DFT results

Compound	Case	Functional	Remark	Result
perovskite BaTiO3 with 1 Al for Ti and 1 Ta for Ti in 8 formula units	lowest arrangement found, stress-free, space group Cm, pseudocubic axes a ≤ b ≤ c, single domain at 0 K and fixed strain	DFT-LDA	the same calculation in r2SCAN+rVV10 missed its lab check; seems to include a switch that may be irreversible; the cell is polar, so this may be a frozen ferroelectric's response	dielectric constant along c between fields of ±1 MV/cm 160; polarization change ΔP from 0 to 1 MV/cm along the stiffer of the ±c directions 5.74 μC cm⁻²; volumetric energy density stored at a c-axis bias of 1 MV/cm of the stiffer polarity 2.63 J/cm³; P_ind (1 MV/cm, c axis, softer polarity) 22.39 μC cm⁻²; energy stored per unit volume at 1 MV/cm with the field along c in the more easily polarised sense 3.07 J/cm³
rearranged, initially bare β-Ga2O3(010) with 0.7 O/nm² each replaced by 2 Cl	lateral cell area of 1.37 nm²	r2SCAN+rVV10	a rebuilt layer, which a real surface needn't reach	vacuum-level shift ΔE_vac from the unmodified surface, with the slab-interior potential as reference -0.77 eV
NH2/NH3-terminated AlN(0001) (3:1, one adsorbate on each top Al atom)	surface N atom (bonded to 2 H, and to Si of the adsorbate; donating an H bond to N; 3.0 Å above the adsorbate-free surface's top heavy atom) beside reacted SiCl4 (split into Cl3H2NSi (with NH2 from the slab, with no bond to the surface) and Cl (on Al)), coverage = 1.00/nm2	r2SCAN ΔSCF on r2SCAN+rVV10 geometries	its lab check passed, but had no case like this; the slab has an unscreened polarization field; other products may be lower	core-hole screening contribution to the N 1s BE shift relative to the substrate signal 1.37 eV
InGaZnO4 in the amorphous phase	Ga atom (bonded to 4 O; 4.00 Å from the defect) at an O vacancy (charge +2; the missing O was bonded to 3 In and 1 Zn; nearest metals Zn at 1.7 Å, In at 2.2 Å, In at 2.3 Å, Ga at 3.1 Å and Ga at 3.3 Å)	r2SCAN meta-GGA	not checked against measurements; a learned potential made the glass; includes a lasting rearrangement of the glass; without the cell's charged background, about 0.2 eV higher per unit of positive charge; with the core hole its sign may differ	initial-state Ga 1s binding energy relative to the average for gallium in the defect-free film -0.03 eV; initial-state ΔBE(Ga 1s) vs. the same atom without the defect 0.26 eV